Simulation summary

## YAl3N4 (Cm), Sc on Y's site, an ordered alloy
HSE06 hybrid DFT results
remark: this charge state isn't settled
distance from the Sc atom to its nearest neighbour, N (charge +1): 2.00 Å
displacement of the Sc atom from the lattice site (charge +1): 0.04 Å
distance from the Sc atom to its nearest neighbour, N (charge 0): 2.00 Å
displacement of the Sc atom from the lattice site (charge 0): 0.01 Å